Computed values

According to rev-vdW-DF2, SbBSe [R-3m] (remark: doubtful: it includes the strain energy of another functional's geometry) has a ΔEf of 0.54 eV atom⁻¹.

According to HSE06, WSn3S7Te [Pm] (remark: doubtful: it includes the strain energy of another functional's geometry) has a ΔEf of -0.27 eV atom⁻¹.

According to PBEsol, HT-TiPtGe has a ΔEf of -0.86 eV atom⁻¹.

At the vdW-DF2 level, WMo3SSe7 [Pm] shows a cell volume per atom of 23.0 Å3/atom.

According to DD-RSH-CAM, Ag2AsOF5 [Imm2] (-1% biaxial strain parallel to (001)) has a computed direct band gap of 6.465 eV and a median optical transition energy of 16.44 eV.

According to PBE0, SrMg2Nb2O8 [R3m] has a computed band gap of 5.90 eV.

According to HSE06, In5SiS4 [I4/m] (remark: doubtful: this method may have relaxed the cell to another structure than the given one) has a cell volume per atom of 22.4 Å3/atom.

According to GAM, HfAu4Hg [C2/m] has a mean density of states in a window of roughly ±0.2 eV centred on EF of 0.378 states/eV per atom.